{"compound": "N2O adsorbed on H-terminated Si(111), with one H on each top Si atom", "system": "coverage 0.87 per nm², reacted: split into N2 (unbound) and O (on Si), 1 N-O bond opened", "method": "HSE06-D3//r2SCAN+rVV10", "remark": "not checked against measurements; other products may be lower", "reactive adsorption energy relative to the gas-phase molecule (negative = exothermic) [eV]": -3.72}